Computed values

With r2SCAN, initial state alone, we obtain for Hf2O6Ti (space group P4_2/mnm, tetragonal) (element: O) a mean initial-state estimate of the O 1s binding energy of 526.67 eV and a range of the initial-state estimates of O 1s over the sites of 0.16 eV.